HSE06 hybrid DFT predicts that BaNi2Al9 (P6/mmm) (r2SCAN structure) has a G/A (ballistic) across (0001) of 0.414 ×10¹⁵ S/m², a G/A (ballistic) across (10-10) of 0.358 ×10¹⁵ S/m², a G/A (ballistic) across (11-20) of 0.358 ×10¹⁵ S/m² and a G/A (ballistic) across (10-11) of 0.405 ×10¹⁵ S/m².
r2SCAN with spin–orbit coupling gives CrB-type HfAl (Cmcm) (r2SCAN structure, axes a < c < b) a G/A (ballistic) across (111) of 0.725 ×10¹⁵ S/m².
HSE06 hybrid DFT predicts that A15 Nb3Bi (r2SCAN-relaxed structure) has a G/A (ballistic) across (001) of 0.181 ×10¹⁵ S/m², a G/A (ballistic) across (110) of 0.191 ×10¹⁵ S/m² and a G/A (ballistic) across (111) of 0.195 ×10¹⁵ S/m².
r2SCAN with spin–orbit coupling gives LuAlB4 (Cmmm, no. 65) (DFT-r2SCAN optimised structure, c0 < a0 < b0) a G/A (ballistic) across (111) of 0.440 ×10¹⁵ S/m².
HSE06 hybrid DFT predicts that YRe2 (P63/mmc) (r2SCAN structure) has a G/A (ballistic) across (0001) of 0.568 ×10¹⁵ S/m², a G/A (ballistic) across (10-10) of 0.446 ×10¹⁵ S/m², a G/A (ballistic) across (11-20) of 0.460 ×10¹⁵ S/m² and a G/A (ballistic) across (10-11) of 0.514 ×10¹⁵ S/m².
DFT (PBEsol) predicts that Tl (Im-3m, no. 229) (r2SCAN-relaxed structure) (remark: the lattice has imaginary phonons at 295 K in one or more functionals) has a G/A (ballistic) across (001) of 0.748 ×10¹⁵ S/m², a G/A (ballistic) across (110) of 0.795 ×10¹⁵ S/m² and a G/A (ballistic) across (111) of 0.755 ×10¹⁵ S/m².
HSE06 hybrid DFT gives Ca2MgPd2 (Immm, no. 71) (remark: not checked against measurements) a G/A (ballistic) across (111) of 0.552 ×10¹⁵ S/m² and an average Sharvin conductance per unit area over all plane orientations of 0.525 ×10¹⁵ S/m².
LAK gives CaRu2Ge2 (I4/mmm, no. 139) (r2SCAN-relaxed structure) a G/A (ballistic) across (001) of 0.189 ×10¹⁵ S/m², a G/A (ballistic) across (100) of 0.350 ×10¹⁵ S/m², a G/A (ballistic) across (110) of 0.340 ×10¹⁵ S/m², a G/A (ballistic) across (101) of 0.341 ×10¹⁵ S/m² and a G/A (ballistic) across (111) of 0.337 ×10¹⁵ S/m².
HSE06 hybrid DFT gives NbReSi (P-62m, no. 189) (r2SCAN-relaxed structure) a G/A (ballistic) across (0001) of 0.550 ×10¹⁵ S/m², a G/A (ballistic) across (10-10) of 0.272 ×10¹⁵ S/m², a G/A (ballistic) across (11-20) of 0.271 ×10¹⁵ S/m² and a G/A (ballistic) across (10-11) of 0.499 ×10¹⁵ S/m².
DFT (PBEsol) predicts that Y2Ru3Ge5 (Ibam) (r2SCAN structure, axes c < a < b) has a G/A (ballistic) across (111) of 0.108 ×10¹⁵ S/m².
HSE06 hybrid DFT predicts that Ag3Sb (Pmmn, no. 59) (after r2SCAN structural relaxation, unit cell with a < c < b) has a G/A (ballistic) across (001) of 0.182 ×10¹⁵ S/m², a G/A (ballistic) across (100) of 0.243 ×10¹⁵ S/m², a G/A (ballistic) across (010) of 0.199 ×10¹⁵ S/m², a G/A (ballistic) across (110) of 0.234 ×10¹⁵ S/m², a G/A (ballistic) across (101) of 0.226 ×10¹⁵ S/m² and a G/A (ballistic) across (011) of 0.198 ×10¹⁵ S/m².
r2SCAN with spin–orbit coupling predicts that Heusler YAu2In (Fm-3m, no. 225) (r2SCAN-relaxed structure) has a G/A (ballistic) across (001) of 0.608 ×10¹⁵ S/m², a G/A (ballistic) across (110) of 0.608 ×10¹⁵ S/m² and a G/A (ballistic) across (111) of 0.641 ×10¹⁵ S/m².
LAK gives Ti2Rh (I4/mmm) (r2SCAN structure) a G/A (ballistic) across (001) of 0.387 ×10¹⁵ S/m², a G/A (ballistic) across (100) of 0.573 ×10¹⁵ S/m², a G/A (ballistic) across (110) of 0.497 ×10¹⁵ S/m², a G/A (ballistic) across (101) of 0.553 ×10¹⁵ S/m² and a G/A (ballistic) across (111) of 0.499 ×10¹⁵ S/m².
DFT (PBEsol) gives LuCd2 (P6/mmm, no. 191) (remark: not checked against measurements; the lattice has imaginary phonons at 295 K in one or more functionals) a G/A (ballistic) across (0001) of 0.848 ×10¹⁵ S/m², a G/A (ballistic) across (10-10) of 0.579 ×10¹⁵ S/m², a G/A (ballistic) across (11-20) of 0.595 ×10¹⁵ S/m², a G/A (ballistic) across (10-11) of 0.815 ×10¹⁵ S/m² and an average Sharvin conductance per unit area over all plane orientations of 0.717 ×10¹⁵ S/m².
HSE06 hybrid DFT gives NbRhP (Pnma, no. 62) (at the r2SCAN equilibrium geometry, lattice constants ordered b < a < c) a G/A (ballistic) across (001) of 0.389 ×10¹⁵ S/m², a G/A (ballistic) across (100) of 0.414 ×10¹⁵ S/m², a G/A (ballistic) across (010) of 0.490 ×10¹⁵ S/m², a G/A (ballistic) across (110) of 0.465 ×10¹⁵ S/m², a G/A (ballistic) across (101) of 0.404 ×10¹⁵ S/m² and a G/A (ballistic) across (011) of 0.470 ×10¹⁵ S/m².
HSE06 hybrid DFT gives Ni2ZrAl (Fm-3m) (r2SCAN structure) (remark: the lattice has imaginary phonons at 295 K in one or more functionals) a G/A (ballistic) across (001) of 0.675 ×10¹⁵ S/m², a G/A (ballistic) across (110) of 0.749 ×10¹⁵ S/m² and a G/A (ballistic) across (111) of 0.805 ×10¹⁵ S/m².
HSE06 hybrid DFT gives Heusler ScNi2In (remark: not checked against measurements; this method has a lower state, which isn't used) a G/A (ballistic) across (001) of 0.759 ×10¹⁵ S/m², a G/A (ballistic) across (110) of 0.829 ×10¹⁵ S/m², a G/A (ballistic) across (111) of 0.884 ×10¹⁵ S/m² and an average Sharvin conductance per unit area over all plane orientations of 0.827 ×10¹⁵ S/m².
r2SCAN meta-GGA gives Sc3TlB (Pm-3m) (r2SCAN structure) a G/A (ballistic) across (001) of 0.409 ×10¹⁵ S/m², a G/A (ballistic) across (110) of 0.388 ×10¹⁵ S/m² and a G/A (ballistic) across (111) of 0.385 ×10¹⁵ S/m².
DFT (PBEsol) predicts that Heusler ScAu2In (r2SCAN-relaxed structure) has a G/A (ballistic) across (001) of 0.654 ×10¹⁵ S/m², a G/A (ballistic) across (110) of 0.661 ×10¹⁵ S/m² and a G/A (ballistic) across (111) of 0.705 ×10¹⁵ S/m².
r2SCAN meta-GGA predicts that beta1-Cu3Al (Fm-3m, no. 225) (r2SCAN-relaxed structure) (remark: the lattice has imaginary phonons at 295 K in one or more functionals) has a G/A (ballistic) across (001) of 1.04 ×10¹⁵ S/m², a G/A (ballistic) across (110) of 1.02 ×10¹⁵ S/m² and a G/A (ballistic) across (111) of 1.08 ×10¹⁵ S/m².
HSE06 hybrid DFT predicts that TaIr (Pmma, no. 51) (r2SCAN-relaxed structure, b < c < a) has a G/A (ballistic) across (001) of 0.707 ×10¹⁵ S/m², a G/A (ballistic) across (100) of 0.610 ×10¹⁵ S/m², a G/A (ballistic) across (010) of 0.955 ×10¹⁵ S/m², a G/A (ballistic) across (110) of 0.953 ×10¹⁵ S/m², a G/A (ballistic) across (101) of 0.707 ×10¹⁵ S/m² and a G/A (ballistic) across (011) of 0.957 ×10¹⁵ S/m².
LAK gives CaNiIn4 (Cmcm, no. 63) (after r2SCAN structural relaxation, unit cell with a < c < b) a G/A (ballistic) across (111) of 0.519 ×10¹⁵ S/m².
r2SCAN with spin–orbit coupling predicts that LuB2C2 (P4/mbm, no. 127) (r2SCAN-relaxed structure) has a G/A (ballistic) across (001) of 0.533 ×10¹⁵ S/m², a G/A (ballistic) across (100) of 0.484 ×10¹⁵ S/m², a G/A (ballistic) across (110) of 0.490 ×10¹⁵ S/m², a G/A (ballistic) across (101) of 0.492 ×10¹⁵ S/m² and a G/A (ballistic) across (111) of 0.490 ×10¹⁵ S/m².
LAK gives Mg3Cd (P63/mmc) (r2SCAN structure) a G/A (ballistic) across (0001) of 0.469 ×10¹⁵ S/m², a G/A (ballistic) across (10-10) of 0.514 ×10¹⁵ S/m², a G/A (ballistic) across (11-20) of 0.530 ×10¹⁵ S/m² and a G/A (ballistic) across (10-11) of 0.519 ×10¹⁵ S/m².
DFT (PBEsol) predicts that BaAl2Ge2 (Pnma, no. 62) (at the r2SCAN equilibrium geometry, lattice constants ordered b < a < c) has a G/A (ballistic) across (001) of 0.0382 ×10¹⁵ S/m², a G/A (ballistic) across (100) of 0.0527 ×10¹⁵ S/m², a G/A (ballistic) across (010) of 0.0804 ×10¹⁵ S/m², a G/A (ballistic) across (110) of 0.0792 ×10¹⁵ S/m², a G/A (ballistic) across (101) of 0.0474 ×10¹⁵ S/m² and a G/A (ballistic) across (011) of 0.0769 ×10¹⁵ S/m².
HSE06 hybrid DFT gives LuNiGe3 (Cmmm, no. 65) (DFT-r2SCAN optimised structure, c0 < a0 < b0) a G/A (ballistic) across (001) of 0.429 ×10¹⁵ S/m², a G/A (ballistic) across (100) of 0.454 ×10¹⁵ S/m², a G/A (ballistic) across (010) of 0.194 ×10¹⁵ S/m², a G/A (ballistic) across (110) of 0.447 ×10¹⁵ S/m², a G/A (ballistic) across (101) of 0.409 ×10¹⁵ S/m² and a G/A (ballistic) across (011) of 0.422 ×10¹⁵ S/m².
HSE06 hybrid DFT predicts that LaPd2Al2 (P4/nmm, no. 129) (r2SCAN-relaxed structure) has a G/A (ballistic) across (001) of 0.271 ×10¹⁵ S/m², a G/A (ballistic) across (100) of 0.717 ×10¹⁵ S/m², a G/A (ballistic) across (110) of 0.683 ×10¹⁵ S/m², a G/A (ballistic) across (101) of 0.670 ×10¹⁵ S/m² and a G/A (ballistic) across (111) of 0.658 ×10¹⁵ S/m².
r2SCAN meta-GGA predicts that rock-salt TaC (Fm-3m, no. 225) (r2SCAN-relaxed structure) has a G/A (ballistic) across (001) of 0.942 ×10¹⁵ S/m², a G/A (ballistic) across (110) of 1.08 ×10¹⁵ S/m² and a G/A (ballistic) across (111) of 1.14 ×10¹⁵ S/m².
LAK gives WCoP (Pnma, no. 62) (at the r2SCAN equilibrium geometry, lattice constants ordered b < a < c) a G/A (ballistic) across (001) of 0.325 ×10¹⁵ S/m², a G/A (ballistic) across (100) of 0.198 ×10¹⁵ S/m², a G/A (ballistic) across (010) of 0.438 ×10¹⁵ S/m², a G/A (ballistic) across (110) of 0.380 ×10¹⁵ S/m², a G/A (ballistic) across (101) of 0.280 ×10¹⁵ S/m² and a G/A (ballistic) across (011) of 0.410 ×10¹⁵ S/m².
HSE06 hybrid DFT predicts that Li2AuSn2 (I41/amd, no. 141) (r2SCAN-relaxed structure) has a G/A (ballistic) across (001) of 0.314 ×10¹⁵ S/m², a G/A (ballistic) across (100) of 0.417 ×10¹⁵ S/m², a G/A (ballistic) across (110) of 0.418 ×10¹⁵ S/m², a G/A (ballistic) across (101) of 0.415 ×10¹⁵ S/m² and a G/A (ballistic) across (111) of 0.416 ×10¹⁵ S/m².
HSE06 hybrid DFT predicts that MnP-type WP (Pnma) (r2SCAN structure, axes b < a < c) has a G/A (ballistic) across (111) of 0.418 ×10¹⁵ S/m².
r2SCAN meta-GGA predicts that Pd5Al3 (Pbam, no. 55) (DFT-r2SCAN optimised structure, c0 < a0 < b0) has a G/A (ballistic) across (111) of 0.439 ×10¹⁵ S/m².